Computed values

methyl-functionalized amorphous SiO2 (model of SiOCH) with 2.8 Si-CH3/nm² and 1.4 OH/nm², bis(ethylcyclopentadienyl)ruthenium adsorbed on a full inhibitor layer of (tert-butyl)(dimethylamino)dimethylsilane (bound by SiMe2(tBu)(NMe2) + H* → SiC6H15* + C2H7N; 0.7 per nm²), 1.45 nm² cell by transition-state theory on optB88-vdW//r2SCAN+rVV10 (remark: not checked against measurements; one patch of a glass that a learned potential made; the slab may have a lower form; with estimated vibrations) → Arrhenius parameter E_a of molecular desorption at 250 °C 0.98 eV, lg(k_des/s⁻¹), molecular desorption, T = 150 °C 6.6, lg(k_des/s⁻¹), molecular desorption, T = 250 °C 8.8, lg(k_des/s⁻¹), molecular desorption, T = 350 °C 10.3